pristine (001) facet of m-HfO2, surface Hf atom (bonded to 5 O, and to F of the adsorbate; 0.9 Å below the adsorbate-free surface's top heavy atom) beside intact adsorbed NF3, surface coverage 0.95 nm⁻² | PBEsol ΔSCF on r2SCAN+rVV10 geometries (remark: its lab check passed, but had no case like this; the surface is metastable, as it has a lower form; at best metastable, as a reacted form is lower; less sure for a transition metal in a compound) | Hf 4f7/2 relative binding energy (substrate line set to zero) 0.13 eV
pristine Ir(111), Hf atom (bonded to 3 N and C, and to 2 Ir of the surface) of intact adsorbed HfCp(NMe2)3, surface coverage 0.98 nm⁻² | RPBE ΔSCF on r2SCAN+rVV10 geometries (remark: not checked against measurements; partly dissociated, with a bond stretched by over 18%; less sure for a transition metal in a compound) | core-level Hf 4f7/2 binding-energy shift (relative to Hf bonded to 3 N and 5 C in gaseous HfCp(NMe2)3, after adding the adsorbate-free surface's work function) 0.21 eV
AlN(10-10) with one OH on each surface Al atom and one H on each surface N atom, Hf atom (in C8H25HfN4; bonded to 4 N, and to 2 O of the surface) of reacted Hf(NMe2)4 (split into C6H18HfN3 (on O) and C2H7N (with H from the slab, with no bond to the surface)), surface coverage 1.08 nm⁻² | PBEsol ΔSCF on r2SCAN+rVV10 geometries (remark: not checked against measurements; the surface is metastable, as it has a lower form; other products may be lower; less sure for a transition metal in a compound) | Hf 4f7/2 binding energy shift relative to Hf bonded to 4 N in gas-phase Hf(NMe2)4 -0.67 eV
hydroxylated monoclinic ZrO2(-111), with 4.5 bridging OH per nm², Hf atom (bonded to O and 11 C, and to O of the surface) of intact adsorbed Hf(MeCp)2Me(OMe), coverage 0.75 per nm² | r2SCAN ΔSCF on r2SCAN+rVV10 geometries (remark: not checked against measurements; less sure for a transition metal in a compound) | core-level Hf 4f7/2 binding-energy shift (relative to Hf bonded to O and 11 C in gaseous Hf(MeCp)2Me(OMe)) -0.02 eV | initial-state part of the Hf 4f7/2 shift (relative to Hf bonded to O and 11 C in gaseous Hf(MeCp)2Me(OMe)) 1.05 eV | final-state (screening) part of the Hf 4f7/2 shift (relative to Hf bonded to O and 11 C in gaseous Hf(MeCp)2Me(OMe)) -1.07 eV
bare Pt(111), Hf atom (bonded to 4 N, and to 2 Pt of the surface) of intact adsorbed Hf(NMe2)4, coverage 0.94 per nm² | r2SCAN ΔSCF on r2SCAN+rVV10 geometries (remark: not checked against measurements; less sure for a transition metal in a compound) | ΔBE(Hf 4f7/2) + Φ(adsorbate-free surface), relative to Hf coordinated to 4 N in gaseous Hf(NMe2)4 0.77 eV | initial-state part of the Hf 4f7/2 shift (relative to Hf bonded to 4 N in gaseous Hf(NMe2)4, after adding the adsorbate-free surface's work function) 2.72 eV | final-state (screening) part of the Hf 4f7/2 shift (relative to Hf bonded to 4 N in gaseous Hf(NMe2)4, after adding the adsorbate-free surface's work function) -1.95 eV
bare cubic TaN(100), distorted, Hf atom (bonded to 4 N, and to N of the surface) of intact adsorbed Hf(NMe2)4, coverage 0.65 per nm² | RPBE ΔSCF on r2SCAN+rVV10 geometries (remark: not checked against measurements; the thin slab distorts; the surface is metastable, as it has a lower form; the slab is probably too thin, so it may be 0.4 eV off; less sure for a transition metal in a compound) | ΔBE(Hf 4f7/2) + Φ(adsorbate-free surface), relative to Hf coordinated to 4 N in gaseous Hf(NMe2)4 -1.06 eV
α-cristobalite SiO2(101) with 4.9 single silanols per nm², Hf atom (in C8H20HfN2; bonded to 2 N, and to 2 O of the surface) of the adsorbed product of the step O-Hf(NEt2)3* + H → O-Hf(NEt2)2* + HNEt2 (earlier: Hf(NEt2)4 binds at O-H and loses NEt2 as HNEt2), coverage 0.61 per nm² | HSE06 ΔSCF on r2SCAN+rVV10 geometries (remark: not checked against measurements; the product may have lower forms; about the mean of a spin-split line; less sure for a transition metal in a compound) | core-level Hf 4f7/2 binding-energy shift (relative to Hf bonded to 4 N in gaseous Hf(NEt2)4) 0.35 eV
TiO2(001) (anatase, hydroxylated, terminal OH at 4.7 nm⁻²), Hf atom (bonded to 4 N, and to 2 O of the surface) of intact adsorbed Hf(NMe2)4, surface coverage 0.78 nm⁻² | PBEsol ΔSCF on r2SCAN+rVV10 geometries (remark: not checked against measurements; the real surface's full reconstruction is left out; at best metastable, as a reacted form is lower; less sure for a transition metal in a compound) | Hf 4f7/2 binding energy shift relative to Hf bonded to 4 N in gas-phase Hf(NMe2)4 1.12 eV
amorphous Si2N2O with surface densities of 1.7 NH2, 3.4 OH and 3.4 NH per nm², Hf atom (bonded to 4 Cl, and to 2 N of the surface) of intact adsorbed HfCl4, surface coverage 0.85 nm⁻² | r2SCAN ΔSCF on r2SCAN+rVV10 geometries (remark: not checked against measurements; one small patch, and a learned potential made the glass; the surface is metastable, as it has a lower form; less sure for a transition metal in a compound) | ΔEB(Hf 4f7/2) relative to Hf bound to 4 Cl in HfCl4(g) -2.01 eV | initial-state Hf 4f7/2 chemical shift referenced to Hf bonded to 4 Cl atoms in the free HfCl4 molecule -1.04 eV | final-state effect on the Hf 4f7/2 core-electron binding energy shift from Hf bonded to 4 Cl in gaseous HfCl4 -0.97 eV
pristine Mo(110), Hf atom (bonded to O, H and 11 C, and to Mo of the surface) of intact adsorbed Hf(MeCp)2Me(OMe), surface coverage 0.65 nm⁻² | PBEsol ΔSCF on r2SCAN+rVV10 geometries (remark: not checked against measurements; partly dissociated, with a bond stretched by over 18%; at best metastable, as a reacted form is lower; less sure for a transition metal in a compound) | core-level Hf 4f7/2 binding-energy shift (relative to Hf bonded to O and 11 C in gaseous Hf(MeCp)2Me(OMe), after adding the adsorbate-free surface's work function) 0.23 eV
bare Ge(100) in the p(2×2) buckled-dimer reconstruction, Hf atom (bonded to 3 N and 5 C, and to Ge of the surface) of intact adsorbed HfCp(NMe2)3, surface coverage 0.78 nm⁻² | r2SCAN ΔSCF on r2SCAN+rVV10 geometries (remark: not checked against measurements; partly dissociated, with a bond stretched by over 18%; less sure, as electrons probably drifted into a level that the hole pulls down; less sure for a transition metal in a compound) | Hf 4f7/2 core-level shift relative to Hf bonded to 3 N and 5 C in gas-phase HfCp(NMe2)3 0.83 eV | final-state (screening) part of the Hf 4f7/2 shift (relative to Hf bonded to 3 N and 5 C in gaseous HfCp(NMe2)3) -2.06 eV
fluorinated α-Al2O3(1-102), F(terminal) 8.2 nm⁻² and F(bridging) 8.2 nm⁻², Hf atom (in Cl3Hf; bonded to 3 Cl, and to 2 F of the surface) of reacted HfCl4 (split into Cl3Hf (on F) and Cl (on Al)), surface coverage 0.82 nm⁻² | HSE06 ΔSCF on r2SCAN+rVV10 geometries (remark: not checked against measurements; the surface is metastable, as it has a lower form; other products may be lower; less sure for a transition metal in a compound) | ΔEB(Hf 4f7/2) relative to Hf bound to 4 Cl in HfCl4(g) 2.06 eV